DFT results

With SevenNet-0 (machine-learned potential), we obtain for B3PSb2 (space group P3m1, trigonal) (-1% biaxial strain parallel to (0001)) a strain energy of 2.337 meV per atom and an average in-plane stress (tensile positive) of -2.309 GPa. With MACE-MPA-0 (machine-learned potential), we obtain for Sc4Al3N7 (space group R-3m, rhombohedral) (R-3m atomic arrangement with 14% mixed pairs) a ΔE relative to the R-3m ordered structure (29% unlike pairs) of 7.674 meV per atom. With PBEsol, we obtain for Ga5P2AsSb2 (space group Cm, monoclinic) (under uniaxial strain of -3% in the [001] direction) (remark: doubtful: the gap is so narrow that the bands may be inverted) a me* of 0.16 m₀. Calculations on ordered MoS1.5Te0.5 (space group P3m1, trigonal) with LDA yield a cell volume per atom of 18.6 Å³/atom. With PBEsol, we obtain for Mg2SnSiN4 (space group Aem2, orthorhombic) a density of 4.258 g/cc, an average nearest-neighbor distance of 1.864 angstrom, a cell length a of 6.682 angstrom, a cell length b of 6.650 angstrom and a cell length c of 8.827 angstrom. With WC, we obtain for ordered PtGe0.125Si0.875 (space group Pm, monoclinic) ([100], [001] shear strain component = +4.5%) an average DOS within approximately ±0.4 eV of the Fermi level of 0.259 states/eV per atom. Calculations on CuZn (space group R-3m, rhombohedral) (+0.75% biaxial strain parallel to (0001)) with PBEsol yield an out-of-plane strain normal to (0001) of -0.448 %. Calculations on TiSiC2 (space group P3m1) (+2.4% biaxial strain in the (0001) plane) with LDA yield an orientationally averaged effective hole mass (harmonic average) of 0.366 m₀, a strain energy of 11.72 meV per atom and an average in-plane stress (tensile positive) of 6.943 GPa. Calculations on Cs2AlGaS4 (space group C2, monoclinic) (+2.4% biaxial strain in (001), no Poisson relaxation) with rev-vdW-DF2 (remark: doubtful) yield an orientationally averaged effective hole mass (harmonic average) of 2.656 m₀. With PBE+D3, we obtain for rutile MgF2 (+1.6% biaxial strain in (001), no Poisson relaxation) an average high-frequency dielectric constant of 1.997. In experiments on unstrained MgF2 (rutile, P42/mnm), the electronic permittivity is 1.91. Calculations on a sheet of PdTe2 (+2% in-plane biaxial strain) with r²SCAN yield an orientationally averaged effective hole mass (harmonic average) of 0.906 m₀, a strain energy of 6.384 meV per atom and a mean normal membrane stress (tension positive) of 0.797 N/m. Calculations on Cu2CdSnO4 (space group P-3m1, trigonal) (+1.5% biaxial strain parallel to (0001)) with LDA (remark: doubtful: the average over energy may be far from the value at the Fermi level itself, and can even change the other way) yield an average DOS within approximately ±0.2 eV of the Fermi level of 0.486 states/eV per atom. With HSE06, we obtain for VNbS4 (space group P-6m2, hexagonal) a net magnetization of 0.33 Bohr magnetons per atom. With PBEsol, we obtain for Ag2CuSn (space group Pmm2, orthorhombic) (-0.8% biaxial strain parallel to (001)) (remark: doubtful) a strain energy of 0.792 meV per atom. Calculations on FeCoB2 (space group I-4m2, tetragonal) with MACE-MPA-0 (machine-learned potential) yield a Hill shear modulus of 144.2 GPa, a Hill-averaged Young's modulus of 360.7 GPa, an elastic stiffness constant C11 of 337.3 GPa, an elastic stiffness constant C12 of 205.3 GPa, an elastic stiffness constant C13 of 163.7 GPa and an elastic stiffness constant C33 of 439.4 GPa. With PET-OMat-S (machine-learned potential), we obtain for AgIrCo2 (space group P4/mmm, tetragonal) an elastic stiffness constant C44 of 96.47 GPa, a Poisson's ratio (Voigt–Reuss–Hill average) of 0.327, a longitudinal sound velocity vl (polycrystalline) of 4.583 km s⁻¹, a S-wave velocity of the polycrystalline material of 2.325 km s⁻¹ and a Debye temperature from elastic constants of 324.7 K.